{"compound": "ordered Cd₀.₇₅Zn₀.₂₅S", "space_group": "P3m1, no. 156", "method": "CAM-B3LYP", "computed widest band gap in the vicinity of the Fermi level [eV]": 4.901, "computed energy separation between the highest filled and lowest empty states [eV]": 4.901}
{"compound": "NbSeI3", "space_group": "C2/c", "method": "HSE06+D3", "computed widest band gap in the vicinity of the Fermi level [eV]": 1.585, "computed energy separation between the highest filled and lowest empty states [eV]": 1.585}
{"compound": "8H-CdI2", "space_group": "P3m1", "method": "HSE06+D3(BJ)", "computed widest band gap in the vicinity of the Fermi level [eV]": 3.198, "computed energy separation between the highest filled and lowest empty states [eV]": 3.198, "measured": "CdI2 (phase not stated): band gap 3.5 eV"}
{"compound": "Cd₈PS₅Te₂", "space_group": "P4̄2m, no. 111", "system": "far pair", "method": "r2SCAN", "computed widest band gap in the vicinity of the Fermi level [eV]": 1.084, "computed energy separation between the highest filled and lowest empty states [eV]": 0.000}